Computed values

An In atom (neighbours O at 2.04, 2.11, 2.16 and 2.51 Å; nearest metal Zn at 3.05 Å; 1.94 Å from the defect) with the most spin in its sphere at an O vacancy holding one H (charge 0; as H on metal; the missing O was bonded to 2 In and 1 Zn; nearest metals In at 1.8 Å, In at 1.9 Å, Zn at 2.2 Å, Zn at 2.5 Å and In at 3.5 Å) in low-density a-InGaZnO4 (ρ = 5.24 g/cm³) was studied in HSE06 on r²SCAN geometries (remark: a learned potential made the glass; this form is never the stable one in HSE06), where its s-channel spin population in the atom's projector augmented-wave sphere equals 0.100 electrons, its p-projected spin density integrated over the atomic PAW sphere equals 0.064 electrons and its n_d↑ − n_d↓ in the atom's PAW sphere equals 0.011 electrons.